Simulation summary

Task: estimate the RPBE//rev-vdW-DF2 result for the reaction ScI3* + AlH2* → AlH2I* + ScI2* on the Al/Sc-terminated Al3Sc(111) surface.
Answer: ETS − EIS, with the reactants adsorbed separately as the initial state 1.24 eV

Q: What does r2SCAN-D4//ωB97X-D3(BJ) give for the gas-phase dissociative electron attachment e⁻ + Si(iBu)Cl3 → Si(iBu)Cl2 + Cl⁻ (remark: not checked against measurements)?
A: The 0 K thermochemical threshold energy is 1.07 eV.

Task: estimate the DFT-HSE06 result for an O vacancy near the interface of SiO2 on the polar faces of 4H-SiC (5.0 Å into the amorphous SiO2 from interface 1, the Si face, (0001), of 4H-SiC against SiO2, at a site bonded to 2 Si) (remark: one site in one model; a metastable level; this method missed its lab check).
Answer: ε(+2/+1) − E_VBM, 4H-SiC 0.58 eV, +2/+1 transition level below the CBM of 4H-SiC 2.56 eV, +2/+1 CTL referenced to the VBM of amorphous SiO2 2.94 eV and (+2/+1) charge transition level below the CBM of amorphous SiO2 4.53 eV

Q: What does B2GP-PLYP-D3(BJ)//ωB97X-D3(BJ) give for the Br-loss channel forming CoBr⁻ in DEA to gaseous CoBr2 (remark: not checked against measurements; a ground state's spin is unsure)?
A: The 0 K thermochemical threshold energy is 2.28 eV.

Q: What does rev-vdW-DF2//r2SCAN+rVV10 give for Si(nPr)(OMe)3 adsorbed on β-Si3N4(0001) with 6.0 F and 6.0 NH per nm² (coverage 0.67 per nm², intact) (remark: not checked against measurements)?
A: The electronic adsorption energy ΔE_ads, exothermic negative is -0.70 eV.

Q: What does rev-vdW-DF2 give for the surface reaction NH2CH2CH2NH_ads → NH2CH2CH2N_ads + H_ads on NiAl(110), Al/Ni termination (remark: not checked against measurements)?
A: The ΔE_rxn (species adsorbed separately) is -0.23 eV.

Q: What does ωB97M-V//ωB97X-D3(BJ) give for gaseous Zr(OMe)4(OH2) (name: aquatetramethoxozirconium) (remark: not checked against measurements)?
A: The vertical ionization energy is 9.59 eV and the adiabatic IP is 8.29 eV.

Q: What does r2SCAN + SOC + Boltzmann transport with a constant relaxation time give for Rh2SrP2 (I4/mmm, No. 139) (r2SCAN structure) (remark: the same calculation in r2SCAN missed its lab check on Hall coefficients for a constant mean free path; the mean Hall coefficient's sign depends on the scattering that is assumed)?
A: The ordinary RH (B ∥ a, B → 0, 295 K) is 0.692 ×10⁻¹⁰ m³/C, the normal Hall coefficient at 295 K in a weak magnetic field parallel to c (negative for n-type conduction) is 0.092 ×10⁻¹⁰ m³/C and the orientationally averaged weak-field ordinary Hall coefficient at 295 K is 0.492 ×10⁻¹⁰ m³/C.

Task: estimate the ωB97M-V/SMD//B3LYP-D4 result for the aqueous cleavage of the Si-F bond of Si(SiH3)3-F (a cluster model of silicon after a halogen's etch) by water (helped by HF) (3 further explicit waters, etchant at 1 mol/L, associative path) (remark: this method missed its lab check).
Answer: Δ‡G at 25 °C (greatest increase from the reactants or any preceding local minimum) 68.3 kJ mol⁻¹, log10(k_Eyring/s⁻¹) per bond at 25 °C with 1 mol/L etchant 0.8 and Eyring log(k2/M⁻¹ s⁻¹) per bond at 25 °C and infinite dilution 0.8

Q: What does DFT-r2SCAN give for a Ga atom (bonded to 4 O at 1.82 to 1.87 Å) (the lower in coupling of 2 such) in Ga-Zn-O in the amorphous phase (Ga:Zn at. ratio 2:1) (defect-free, quenched sample 1) (remark: such values missed their lab check; a learned potential made the glass)?
A: The nuclear quadrupole coupling constant C_Q of ⁷¹Ga is 14.4 MHz and the asymmetry parameter of the nuclear quadrupole interaction is 0.67.

Task: estimate the a collision-limit estimate on r2SCAN-D4//PBE0-D3(BJ) result for the gas-phase reaction SbH2(NiPr2) → SbH2 + NiPr2 (remark: not checked against measurements).
Answer: log10 of the upper limit to the high-pressure-limit rate constant (s⁻¹) at 200 °C 0.3, log10 of the upper limit to the high-pressure-limit rate constant (s⁻¹) at 300 °C 3.5 and log10 of the upper limit to the high-pressure-limit rate constant (s⁻¹) at 400 °C 5.8

Task: estimate the HSE06 on r2SCAN geometries result for cleavage along the (11-20) plane of GeTe (R3m, No. 160) (polar rhombohedral structure, with a stepped cut in a cell of 6.08 × 8.81 Å at 94°) (remark: not checked against measurements).
Answer: ideal work of separation to form two relaxed surfaces in the most favorable configuration found with r2SCAN 0.593 J/m2